First-principles data

HNO3 (space group Cmc21) was studied in r2SCAN+rVV10, where its volume per atom equals 11.2 Å³/atom.

Within r2SCAN meta-GGA, ZrSc (space group Pmma) is found to have a volume per atom of 23.8 Å³/atom.

InCrHf2Se6 (space group R-3) was studied in r2SCAN meta-GGA (remark: the magnetic order is undecided), where its maximum atomic magnetic moment μ_max equals 2.91 μB, its magnetisation μ0M equals 0.12 T and its energy of the lowest non-ferromagnetic order relative to the ferromagnetic state equals 0.0 meV per magnetic atom.

BiSb2TeBr (space group R3m) was studied in r2SCAN with spin-orbit coupling, where its Eg (r2SCAN+SOC) equals 0.00 eV and its topologically nontrivial band gap (r2SCAN) equals 0.00 eV.